DFT results

HfTi2VSe8 (P2/m) was studied in DFT-PBE, where its magnetic moment per atom equals 0.1 μ_B/atom. BiO6Sc2Ti (#155) was studied in DFT-PBE, where its magnetic moment per atom equals 0.1 μ_B/atom. Co6F11O (#38) was studied in DFT-r2SCAN, where its magnetic moment per atom equals 0.1 μ_B/atom. Within PBE+U, CrI6O18Sr (#146) is found to have a magnetic moment per atom of 0.1 μ_B/atom. AlO6RuSb2 (#12) (P = 3 GPa) was studied in DFT (LDA), where its magnetic moment per atom equals 0.0 μ_B/atom. Within DFT-PBEsol, BaMoO8P2 (#12) (biaxially strained by +0.8% in the (001) plane) is found to have a magnetic moment per atom of 0.2 μ_B/atom. Within HSEsol, an ultrathin sheet of Br2CoS2V (isotropic in-plane strain of +0.75%) is found to have a magnetic moment per atom of 0.3 μ_B/atom. Within DFT (LDA), nickel gallium sulfide (#12) (ε_[010] = +1%, uniaxial) is found to have a magnetic moment per atom of 0.0 μ_B/atom.